Crystal & Symmetry & Theory & Result \\
\hline
Ag6CuNiIn4 & Cm, #8 & HISS & cell volume per atom 17.8 Å³ per atom \\
NbAgRu & P6_3/mmc, #194 & HSE & computed E_g 0.00 eV \\